{"formula": "amorphous SiO₂ surface bearing 4.1 OH per square nanometer", "case": "etch step (*O)2Si(OH)2 + H2O(g) + NH3(g) → (*O)Si(OH)3 + *OH + NH3(g) (H2O breaking the Si-O back bond, with NH3 as the proton's relay; once the site has reacted with 1 H2O), scission of the 1.63 Å bond at the Si with starting Si-O bonds of 1.61, 1.63, 1.63 and 1.63 Å, in-plane cell area 1.45 nm²", "xc": "r2SCAN+rVV10", "remark": "not checked against measurements; one patch of a glass that a learned potential made; one site of one small amorphous model; the surface is metastable, as it has a lower form", "co-adsorption energy of the two reactant molecules (negative if bound) [eV]": -1.63, "E(separated products) − E(separated reactants) [eV]": -0.25, "reaction energy from separated reactants to separated products at the most favorable site found [eV]": -0.39, "reaction energy from separated reactants to adsorbed products [eV]": -0.84, "E_des of the gaseous product [eV]": 0.59}